Simulation summary

compound  case  method  remark  result
amorphous SiO2 with 4.1 OH per nm²  reaction O-H* + Mo(PhEt)2 → O-Mo(PhEt)(PhEt·H)* (Mo(PhEt)2 = bis(ethylbenzene)molybdenum) at a full inhibitor layer of trimethoxy(propyl)silane (bound by Si(nPr)(OMe)3 + H* → SiC5H13O2* + CH4O; 2.8 per nm²), 1.45 nm² cell  HSE06-D3(BJ)//r2SCAN+rVV10  not checked against measurements; an unconfirmed saddle; one patch of a glass that a learned potential made; the slab has a lower form  TS energy relative to separated reactants 3.74 eV; energy barrier with respect to the adsorbed state 4.46 eV; ΔETS, inhibited minus uninhibited surface, each at its best site 3.83 eV
amorphous Si3N4 with 4.3 NH2 and 4.3 NH per nm²  reaction N-H* + MoCl5 → N-MoCl4* + HCl, 1.16 nm² cell  HSE06-D3(BJ)//r2SCAN+rVV10  r2SCAN+rVV10 missed its lab check on barriers; its edge-sharing tetrahedra may be unusually reactive; one patch of a glass that a learned potential made; the slab has a lower form  TS energy relative to separated reactants -1.27 eV
clean tungsten (110) surface  reaction Mo(MeCp)(CO)2(NO) → Mo(MeCp)(CO)(NO)* + CO* (Mo(MeCp)(CO)2(NO) = dicarbonyl(methylcyclopentadienyl)(nitrosyl)molybdenum) at a full inhibitor layer of butanethiol (bound by BuSH → C4H9* + S* + ½ H2; 2.7 per nm²), 1.48 nm² supercell  r2SCAN+rVV10  not checked against measurements; the inhibitors move aside, over an unknown barrier; the top may be a constrained point on the way into the layer  TS energy relative to separated reactants 0.21 eV; ΔETS, inhibited minus uninhibited surface, each at its best site 6.82 eV
clean molybdenum (110) surface  reaction [C5H7O2]* + Mo(C6H6)2 → [C5H7O2]Mo(C6H6)* + C6H6 at a full inhibitor layer of acetylacetone (enol) (bound by Hacac → C5H7O2* + ½ H2; 3.3 per nm²), 1.54 nm² supercell  optB88-vdW//r2SCAN+rVV10  not checked against measurements; a structure isn't fully relaxed; from a constrained structure, not a true saddle; the true top may be higher  TS energy relative to separated reactants 0.98 eV
clean ruthenium (0001) surface  reaction [C6H17N2Si]* + Ru(C6H6)(chd) → [C6H17N2Si]Ru(C6H6)* + chd (Ru(C6H6)(chd) = (benzene)(1,3-cyclohexadiene)ruthenium) at a full inhibitor layer of bis(dimethylamino)dimethylsilane (bound by SiMe2(NMe2)2 → SiC6H17N2* + ½ H2; 1.9 per nm²), 1.57 nm² supercell  r2SCAN+rVV10  not checked against measurements; from a constrained structure, not a true saddle; the true top may be higher  TS energy relative to separated reactants 2.32 eV; energy barrier with respect to the adsorbed state 3.10 eV
Si-rich a-SiN:H with 13 at.% H (Si52N56H16 model)  reaction Si-H + HF → Si-F + H2 of one molecule with one Si-H bond, average of 3 typical bonds  rev-vdW-DF2 on r2SCAN+rVV10 geometries  barely checked against measurements; the glass is a bond-switching model; probably about 0.2 eV too low, to judge by coupled cluster on molecules  barrier height ΔE‡ relative to the infinitely separated molecule and glass 1.19 eV; activation energy relative to the molecule's lowest-energy state next to the bond 1.47 eV
hydroxylated monoclinic ZrO2 (-111) surface with a bridging OH density of 4.5 nm⁻²  reaction O-[C3H9Si]* + Ru(EtCp)2 → O-Ru(EtCp)* + [C3H9Si]EtCp (Ru(EtCp)2 = bis(ethylcyclopentadienyl)ruthenium) at a full inhibitor layer of (dimethylamino)trimethylsilane (bound by SiMe3(NMe2) + H* → SiC3H9* + C2H7N; 3.0 per nm²), 1.33 nm² supercell  rev-vdW-DF2//r2SCAN+rVV10  not checked against measurements; from a constrained structure, not a true saddle  TS energy relative to separated reactants 5.74 eV; energy barrier with respect to the adsorbed state 6.26 eV
amorphous Al2O3 with 7.2 OH per nm²  reaction O-H* + WCl5 → O-WCl4* + HCl at a full inhibitor layer of bis(dimethylamino)dimethylsilane (bound by SiMe2(NMe2)2 + H* → SiC4H12N* + C2H7N; 1.8 per nm²), 1.11 nm² cell  optB88-vdW//r2SCAN+rVV10  not checked against measurements; one patch of a glass that a learned potential made; the slab has a lower form; the top may be a constrained point on the way into the layer  TS energy relative to separated reactants -0.48 eV; ΔETS, inhibited minus uninhibited surface, each at its best site 0.92 eV
hydrogenated silicon nitride glass (SiN:H, H atomic fraction 20%) represented by Si44N62H26  reaction Si-H + H2S → Si-SH + H2 of one molecule with one Si-H bond, attack at Si bearing 1 H and 3 N, leaving H attached to 1 Si, one 1.47 Å bond chosen as representative  r2SCAN on r2SCAN+rVV10 geometries  barely checked against measurements; the glass is a bond-switching model; other bonds change too; probably about 0.2 eV too low, to judge by coupled cluster on molecules; leaves out any barrier to the bond's final parting  barrier height ΔE‡ relative to the infinitely separated molecule and glass 2.37 eV; activation energy relative to the molecule's lowest-energy state next to the bond 1.65 eV
non-crystalline HfO2 with 6.7 surface OH groups per square nanometer  reaction [C5H7O2]* + Hf(NMe2)4 → NMe2* + [C5H7O2]Hf(NMe2)3* (Hf(NMe2)4 = tetrakis(dimethylamido)hafnium) at a full inhibitor layer of acetylacetone (enol) (bound by Hacac + OH* → C5H7O2* + H2O; 3.3 per nm²), less one molecule per cell,, 1.19 nm² supercell  ωB97M-V//r2SCAN+rVV10  not checked against measurements; from a constrained structure, not a true saddle; one patch of a glass that a learned potential made; the constraint may raise the top  TS energy relative to separated reactants 0.98 eV; energy barrier with respect to the adsorbed state 1.84 eV
clean copper (111) surface  reaction [C4H9O3P]H* + MoCl5 → [C4H9O3P]MoCl4* + HCl at a full inhibitor layer of butylphosphonic acid (bound by BuPO3H2 → PC4H10O3* + ½ H2; 5.4 per nm²), 1.48 nm² supercell  rev-vdW-DF2//r2SCAN+rVV10  not checked against measurements; from a constrained structure, not a true saddle  TS energy relative to separated reactants 3.06 eV
clean TiN(100)  reaction RuO4 → RuO3* + O* at a full inhibitor layer of pyridine (bound by pyridine → C5H4N* + ½ H2; 4.5 per nm²), less one molecule per cell,, 1.78 nm² supercell  rev-vdW-DF2//r2SCAN+rVV10  not checked against measurements; its electronic state is in doubt  TS energy relative to separated reactants -4.20 eV; energy barrier with respect to the adsorbed state 0.40 eV; ΔETS, inhibited minus uninhibited surface, each at its best site 1.41 eV; E(adsorbed products) − E(separated reactants) -4.45 eV